r2SCAN meta-GGA gives a Ga atom (with a share of the trapped electrons; neighbours O at 1.89, 1.91 and 1.95 Å; nearest metal Ga at 2.57 Å; 1.49 Å from the defect) at an O vacancy (charge 0; the missing O was bonded to 1 In and 2 Ga; nearest metals Ga at 1.5 Å, Ga at 1.7 Å, In at 2.4 Å, In at 3.2 Å and Ga at 3.6 Å) in InGaZnO<sub>4</sub> (amorphous, quench rate = 3 K/ps) (remark: such values missed their lab check; a learned potential made the glass; the sign means little, as η is near 1) a ⁷¹Ga quadrupole coupling C_Q (eQV_zz/h) of -16.4 MHz and a η<sub>Q</sub> of 0.95.